Computed values

r²SCAN ΔSCF on r²SCAN+rVV10 geometries run on clean In0.5Ga0.5As(110) surface, surface As atom (bonded to 2 In, and to O of the adsorbate; 0.2 Å above the adsorbate-free surface's top heavy atom) beside adsorbed atomic O, at a coverage of 0.69/nm² (remark: its lab check passed, but had no case like this; the alloy is an ordered stand-in; its calibration, in a metal, may not carry over; a bond of the surface opens) finished: binding energy E_b of the arsenic 3d5/2 level with respect to the vacuum level of the surface without adsorbates (calibrated to one measured line) = 46.11 eV